DFT results

Q: What does r²SCAN give for CsLiAs2O6 (No. 1)?
A: The E_form is -1.67 eV/atom.